Calculated properties

Crystal  Symmetry  System  Method  Remark  Result
RbNa2CuSe2  I4mm  -  B3LYP  -  onset energy of strong light absorption (abs. coeff. 10/μm) 4.434 eV; optical reflectivity at a wavelength of 589 nm 11.06 %; n at 589 nm 1.997; extinction coefficient at 589 nm 0.000; n at 193 nm 1.903; extinction coefficient at 193 nm 1.447
TiGaSi  Cmcm  -2.4% biaxial strain in the (001) plane  PBEsol+DMFT  -  largest persistent d-electron local moment in the paramagnet 0.110 Bohr magnetons; max. instantaneous d moment 1.635 Bohr magnetons; mass enhancement m*/m 1.119
Hf3Sn2SSe9  P3m1  -  rVV10  -  elastic constant C13 12.55 GPa; elastic constant C33 38.82 GPa; elastic constant C44 8.44 GPa; Poisson's ratio νH in the Hill approximation 0.260
Ta₂SiP  P4mm  -  PET-OMat-S (machine-learned potential)  -  mean atomic volume 15.7 A^3/atom
MnPt5Fe2  I4/mmm  -  DFT-PBEsol  not the ground state  E_f -0.18 eV/atom
CaAu₃SnGe  P6̄m2  -  rev-vdW-DF2  -  frequency of the lowest Γ-point optical mode (negative values denote imaginary frequencies) -58.33 cm⁻¹
TaIrCu₂  I4/mmm  -  DFT-PBEsol  -  E_f -0.17 eV/atom
Mg₂As₂S₄BrCl  Cm  -  vdW-DF3-opt1  -  mean atomic volume 21.2 A^3/atom